We ran r2SCAN+D3(BJ) on nitronium nitrate (N2O5) (under 2 GPa) (remark: doubtful) and found that its hole effective mass (harmonic mean over directions) is 2.887 m_e. We ran PET-OMat-S (machine-learned potential) on YTi4Mn5 (P4/mmm) and found that its formation enthalpy is -0.1 eV/atom.